V4MnRu (P4/mmm) was studied in r²SCAN + SOC, where its orbital moment of Mn for c-axis magnetisation equals 0.011 Bohr magnetons and its Mn orbital moment for magnetization along the a axis equals 0.009 Bohr magnetons.
the CdCl2 (0001)/Bi2O2Te (101) heterointerface was studied in r²SCAN+rVV10 with HSE06 band edges (remark: this method missed its lab check), where its conduction band step from Bi2O2Te to CdCl2 equals 0.19 eV.
SrSn2As2 (0001)/trigonal SiO2 (10-10) was studied in r²SCAN+rVV10, where its minimum atom–atom distance between film and substrate equals 2.11 Å and its dipole-induced potential shift at the interface equals -0.49 eV.
Within DFT-r2SCAN, the 193Ir Mössbauer spectrum of monoclinic Pt2IrB2 (C2/m) is found to have an Ir quadrupole splitting of -0.44 mm/s, an iridium electric field gradient (V_zz) of -2.85 ×10²¹ V/m² and an EFG asymmetry parameter η at the Ir site of 0.20.
Within r²SCAN+rVV10 with HSE06 band edges, the GeSb2Te4 (0001)/Ag2ZnSnS4 (110) heterointerface (remark: this method missed its lab check) is found to have a conduction band step from Ag2ZnSnS4 to GeSb2Te4 of -0.14 eV.
Zr on La's site in LaTaO4 (Cmc21) (in the growth that favours it most) was studied in r²SCAN with HSE06 band edges (remark: The perfect crystal gains by a distortion that a defect or a carrier set off in another calculation, so it is probably unstable at 0 K, and these numbers are for the undistorted form), where its formation energy (charge +1, Fermi level at VBM) equals -3.54 eV.
orthorhombic PtSc2Si3 (Fmmm) was studied in DFT-r2SCAN, where its platinum electric field gradient (V_zz) equals 16.1 ×10²¹ V/m² and its EFG asymmetry parameter η at the Pt site equals 0.00.
Valence-band holes in 4H-ZnS was studied in HSE06 + SOC, where its Seebeck coefficient at 900 K and a carrier concentration of 1e+18 cm⁻³ equals 719 μV/K, its Seebeck coefficient at 900 K and a carrier concentration of 1e+19 cm⁻³ equals 521 μV/K, its Seebeck coefficient at 900 K and a carrier concentration of 1e+20 cm⁻³ equals 325 μV/K and its Seebeck coefficient at 900 K and a carrier concentration of 1e+21 cm⁻³ equals 146 μV/K.
Ru3Rh3Pt (P63/m) was studied in DFT-r2SCAN, where its platinum electric field gradient (V_zz) equals -1.31 ×10²¹ V/m² and its EFG asymmetry parameter η at the Pt site equals 0.00.
rhombohedral Cr2AlMnSe6 (R3) was studied in DFT-r2SCAN, where its rms thermal displacement of Mn atoms parallel to c at 298 K equals 0.094 Å, its root mean square atomic displacement (Mn, ⊥ c, 298 K) equals 0.089 Å, its rms thermal displacement of Al atoms parallel to c at 298 K equals 0.100 Å, its root mean square atomic displacement (Al, ⊥ c, 298 K) equals 0.098 Å, its rms thermal displacement of Cr atoms parallel to c at 298 K equals 0.087 Å and its root mean square atomic displacement (Cr, ⊥ c, 298 K) equals 0.082 Å.
Li3CdF6 (R3) was studied in DFT-HSE06, where its maximum absolute local magnetic moment on Cd (atomic-sphere integration) equals 0.20 Bohr magnetons and its maximum absolute local magnetic moment on F (atomic-sphere integration) equals 0.16 Bohr magnetons.
The 193Ir Mössbauer spectrum of tetragonal Ir2MoTa (P4/mmm) was studied in DFT-r2SCAN, where its Ir quadrupole splitting equals 0.27 mm/s, its iridium electric field gradient (V_zz) equals 1.61 ×10²¹ V/m² and its EFG asymmetry parameter η at the Ir site equals 0.81.
Within DFT-r2SCAN, rhombohedral Ir2CaSr7O12 (R32) is found to have a magnitude of m_s(Ir) with SOC of 0.11 Bohr magnetons and a net spin moment with SOC of 0.41 μB per formula unit.
Within r²SCAN + SOC, Ba3(BO3)As (P63/mmc) is found to have an intrinsic Seebeck coefficient along the c axis at 900 K of 561 μV/K.
chalcopyrite InCuTe2 (on the r2SCAN+rVV10 structure) was studied in r²SCAN+rVV10 with independent particles and G0W0's gap, where its high-frequency dielectric constant equals 10.4. In the lab, it shows an electronic permittivity of 9.2 (298 K).
monoclinic NpNa3Sb2Te6 (C2/m) was studied in r²SCAN+rVV10, where its 6d orbital population per Np atom (occupied states) equals 2.0, its 5f orbital population per Np atom (occupied states) equals 4.2, its normalized first moment of the occupied Np 5f projected density of states about the VBM equals -0.40 eV, its 5s orbital population per Sb atom (occupied states) equals 2.0, its normalized first moment of the occupied Sb 5s projected density of states about the VBM equals -8.53 eV and its 5p orbital population per Sb atom (occupied states) equals 2.6.
Within r²SCAN + SOC, valence-band holes in trigonal Bi2Te3 (P-3m1) (remark: The undoped crystal's own electrons and holes change the coefficient by 10 μV/K or more up to 10¹⁹ per cm³ at 300 K, up to 10²⁰ at 600 K and up to 10²⁰ at 900 K, and the second set's often at heavier doping and lower temperature too. Those values, of which some even have their sign reversed, hang on the gap, and on giving electrons and holes the same relaxation time. r2SCAN usually makes a gap too narrow. HSE06 gives these bands a gap of 0.11 eV) is found to have a Seebeck coefficient at 900 K and a carrier concentration of 1e+18 cm⁻³ of -22 μV/K and a Seebeck coefficient at 900 K and a carrier concentration of 1e+19 cm⁻³ of -4 μV/K.
Within DFT-r2SCAN, orthorhombic Au2CuSr2 (Immm) is found to have a gold electric field gradient (V_zz) of 26.1 ×10²¹ V/m², an EFG asymmetry parameter η at the Au site of 0.15, an abs(C_Q) for Au of 345 MHz and a highest-frequency Au NQR line of 173 MHz.
Within DFT-r2SCAN, tetragonal Ga4PtRh3La2 (P-4m2) is found to have a platinum electric field gradient (V_zz) of 16.7 ×10²¹ V/m² and an EFG asymmetry parameter η at the Pt site of 0.00.
Within DFT-r2SCAN, orthorhombic AgP2O6 (Cmcm) (at 300 K) is found to have a κ_L along a in a single 100 nm grain of 3.0 W/m-K, an intragranular κ_lat along the b axis (grain size 100 nm) of 3.4 W/m-K and a κ_L along c in a single 100 nm grain of 8.5 W/m-K.
Nb3Os/InGaAs2 (110) was studied in r²SCAN with HSE06 band edges (remark: this method failed its lab check), where its E_c − E_F at the interface equals 0.00 eV.
Within r²SCAN + SOC, electron transport in orthorhombic AlScSr2Se5 (Cmc2_1) is found to have a Seebeck coefficient at 300 K and a carrier concentration of 1e+21 cm⁻³ of -18 μV/K.
YFe3Ge2 (P63/mmc) was studied in r²SCAN + SOC, where its magnetocrystalline anisotropy energy per unit volume equals 0.32 MJ/m³ and its magnetocrystalline anisotropy energy equals 0.064 meV per magnetic atom.
Within r²SCAN + SOC, tetragonal VNi2Ge (P4/mmm) is found to have a magnetocrystalline anisotropy energy per unit volume of -1.39 MJ/m³ and a magnetocrystalline anisotropy energy of -0.14 meV per magnetic atom.
Within r²SCAN+rVV10, hexagonal AuAgY2Se4 (P-6m2) is found to have a gold electric field gradient (V_zz) of -41.1 ×10²¹ V/m² and an EFG asymmetry parameter η at the Au site of 0.00.
The Al–C complex (Al_Si–C_O) in α-quartz SiO2 (P3_221) was studied in DFT-r2SCAN (remark: Al_Si–C_O(-1) is lower with its parts further apart), where its binding energy of the complex for Al_Si⁻¹ + C_O⁰ ⇌ (Al_Si–C_O)⁻¹ (energy cost of separating the pair) equals -0.44 eV.
Cmcm BaPd(010) on 4H SiC(0001)A was studied in r²SCAN+rVV10 with HSE06 band edges (remark: this method failed a lab check: a barrier's change between two metals on one substrate), where its E_c − E_F at the interface equals 1.02 eV and its E_F − E_v at the interface equals 2.12 eV.
Substitutional Ti on the Ta site in monoclinic TaYSr2O6 (P2_1/c) (in the growth that favours it most) was studied in r²SCAN with HSE06 band edges (remark: further charges may be stable), where its midgap formation energy equals 0.09 eV.
alpha-quartz BeF2 was studied in DFT-r2SCAN (remark: signs depend on the cell's orientation), where its lattice contribution to the linear electro-optic coefficient r11 equals -0.01 pm/V and its lattice contribution to the linear electro-optic coefficient r41 equals 0.02 pm/V.
trigonal Sr3FeC3N3 (P-3) was studied in r²SCAN shifted to the HSE06 gap, where its refractive index for 589 nm light polarised normal to the c axis equals 3.03 and its index of refraction along c at a wavelength of 589 nm equals 1.98.
Substitutional O on the N site in tetragonal Sr3BN3 (P4/mmm) (site 1c at 0.5 0.5 0) was studied in r²SCAN with HSE06 band edges (remark: further charges may be stable), where its trap level E_t − E_v (+1/0) equals 1.31 eV.
Within DFT-r2SCAN, c-Zr3N4 (I-43d) (at 600 K) is found to have a tunnelling contribution as a percentage of thermal conductivity of 20.